DFT results

## AlSb (space group F4̄3m), oxygen dopant on an antimony site, off-centre O configuration, q = +1, n_def = 1 × 10^20 cm^-3, phonon–electron scattering omitted
PBEsol (partly with r2SCAN force constants) + T-matrix and Boltzmann transport results
remark: the same calculation in r2SCAN missed its lab check on dopants that give free carriers; the defect's scattering is probably a little low
phonon heat conductivity at a temperature of 200 K: 14.0 W/m-K
phonon heat conductivity at a temperature of 400 K: 8.95 W/m-K
phonon heat conductivity at a temperature of 600 K: 6.80 W/m-K

## 3C-GaP, ruthenium dopant on a gallium site, charge state +1, free-carrier scattering neglected, defect concentration 1 × 10²⁰ cm⁻³
PBEsol (partly with r2SCAN force constants) + T-matrix and Boltzmann transport results
remark: the same calculation in r2SCAN missed its lab check on dopants that give free carriers; the defect's scattering is probably a little low; from a small supercell, whose images affect the defect strongly
phonon heat conductivity at a temperature of 200 K: 105 W/m-K
phonon heat conductivity at a temperature of 400 K: 50.5 W/m-K
phonon heat conductivity at a temperature of 600 K: 32.0 W/m-K

## sapphire (Al₂O₃), silicon in an interstitial position, +2 charge state, 1 × 10²⁰ defects per cm³, excluding scattering by free carriers, isotropic average
PBEsol (partly with r2SCAN force constants) + T-matrix and Boltzmann transport results
remark: the same calculation in r2SCAN missed its lab check on dopants that give free carriers; the defect's scattering is probably a little low
phonon heat conductivity at a temperature of 200 K: 37.3 W/m-K
phonon heat conductivity at a temperature of 400 K: 18.3 W/m-K
phonon heat conductivity at a temperature of 600 K: 12.9 W/m-K

## Si-I, ruthenium in an interstitial position, neutral charge state, spin moment 2 μ_B, defect density 1×10²⁰ cm⁻³
PBEsol (partly with r2SCAN force constants) + T-matrix and Boltzmann transport results
remark: the same calculation in r2SCAN missed its lab check; leaves out scattering by the defect's spin or reorientation; from a small supercell, whose images affect the defect strongly
phonon heat conductivity at a temperature of 200 K: 79.6 W/m-K
phonon heat conductivity at a temperature of 400 K: 44.5 W/m-K
phonon heat conductivity at a temperature of 600 K: 31.7 W/m-K

## bixbyite In2O3 (space group Ia-3), Gd on In's site, C2-symmetric In site, neutral, 1e20 defects/cm³
PBEsol (partly with r2SCAN force constants) + T-matrix and Boltzmann transport results
remark: the same calculation in r2SCAN missed its lab check
phonon heat conductivity at a temperature of 200 K: 20.2 W/m-K
phonon heat conductivity at a temperature of 400 K: 8.85 W/m-K
phonon heat conductivity at a temperature of 600 K: 5.92 W/m-K

## B4 ZnO, carbon dopant on an oxygen site, q = +3, S = 1/2, C displaced into an interstitial-vacancy-like configuration, defect density 1e20 cm⁻³, without electron-phonon scattering, isotropic average
HSE06 (partly with r2SCAN force constants) + T-matrix and Boltzmann transport results
remark: the same calculation in r2SCAN missed its lab check on dopants that give free carriers; the defect's scattering is probably a little low; leaves out scattering by the defect's spin or reorientation; rough, as an atom is too loosely held to be harmonic
phonon heat conductivity at a temperature of 200 K: 16.5 W/m-K
phonon heat conductivity at a temperature of 400 K: 12.0 W/m-K
phonon heat conductivity at a temperature of 600 K: 9.31 W/m-K

## 3C-SiC (space group F-43m), Cu on Si's site, charge -1, 2 unpaired electrons, no free-carrier scattering, 1e20 defects/cm³
r2SCAN + T-matrix and Boltzmann transport results
remark: this method missed its lab check on dopants that give free carriers; the defect's scattering is probably a little low; leaves out scattering by the defect's spin or reorientation; may not be converged in the phonon mesh; rough, as its electronic state depends on the k-points; sensitive to a small gap between the defect's levels
phonon heat conductivity at a temperature of 200 K: 165 W/m-K
phonon heat conductivity at a temperature of 400 K: 118 W/m-K
phonon heat conductivity at a temperature of 600 K: 91.7 W/m-K